film of orthorhombic PdSi (011) on orthorhombic Si2N2O (100)
functional: r2SCAN+rVV10
shortest interatomic distance across the interface: 1.64 angstrom

film of TaN (10-10) (P-6m2) on orthorhombic Nb5B6 (010), coincidence cell 2
functional: r2SCAN+rVV10
work of separation per unit area: 3.71 J/m^2
shortest interatomic distance across the interface: 2.04 angstrom
V_CPD: 1.45 eV

ZrS2/MoTe2 heterobilayer
functional: r2SCAN+rVV10 with HSE06 band edges
remark: unreliable, as it has next to no gap; this method failed a lab check: barrier for holes
VBO (MoTe2 relative to ZrS2): 1.73 eV

monolayer phosphorene on Mo(100)
functional: r2SCAN+rVV10 with HSE06 band edges
remark: the sheet didn't stay whole; this method failed a lab check: a barrier's change between two contacts, against spectra
n-type Schottky barrier height: 0.836 eV
p-type Schottky barrier height: 0.681 eV